Computed values

Formula; Symmetry; Functional; Net magnetic moment [μB/atom]
Tl2Cd3Se4; Pnma; r²SCAN+rVV10; 0.0